Na6OTe2 (Fm-3m)
functional: evGW0@PBEsol
calculated band gap: 1.7 eV

tetragonal Al₂At₃ (I4₁/amd)
functional: MVS
calculated band gap: 0.0 eV

orthorhombic Ga₂InP₂Sb (Imm2), under uniaxial strain of -1.5% in the [010] direction
functional: DFT-r2SCAN
calculated band gap: 0.5 eV

monoclinic InGaPBi (Cc)
functional: DFT-HSE06
calculated band gap: 0.0 eV

trigonal SrBa₂Sb₂ (P3̄m1)
functional: DD-RSH-CAM
calculated band gap: 0.9 eV

Ba2Sc2O5 (P4/mmm), at 9 GPa
functional: DFT-PBEsol
calculated band gap: 1.6 eV

As2O3 (P31c), at 7.5 GPa
functional: r2SCAN+D3(BJ)
calculated band gap: 2.8 eV
measured: As2O3 (phase not stated) at ambient pressure: band gap = 4.0 eV

Cs2KLa3Te6 (C2/m)
functional: LDA (VWN)
calculated band gap: 1.6 eV